First-principles data

amorphous In-Ga oxide (In:Ga = 3:1), In atom (bonded to 6 O; 3.38 Å from the defect) at an O vacancy with one H 3.2 Å away (charge -1; as H on metal; the missing O was bonded to 4 In; the metals nearest to the vacant site are In at 1.8 Å, In at 1.8 Å, In at 2.4 Å, In at 3.8 Å and In at 3.8 Å)
functional: LAK on r2SCAN geometries
remark: such values missed their lab check, which had only other elements; a learned potential made the glass; metals trap two of the electrons, and in HSE06 such forms are almost never as stable as charge +1
C_Q (e²qQ/h) of ¹¹⁵In: -251 MHz

amorphous indium-zinc oxide (2:1 In:Zn), In atom (bonded to 5 O; 3.12 Å from the defect) at interstitial H (charge -1; as H on metal; nearest metals Zn at 1.7 Å, In at 1.9 Å, In at 2.7 Å, In at 3.1 Å and In at 3.2 Å)
functional: LAK on r2SCAN geometries
remark: such values missed their lab check, which had only other elements; a learned potential made the glass; usually not the lowest form at this charge
C_Q (e²qQ/h) of ¹¹⁵In: 52 MHz